monoclinic ScSe2 (C2/m)
functional: HSE06 with spin-orbit coupling where it matters, at 300 K
n-type DOS effective mass m_d* at the HSE06 level: 0.83 m0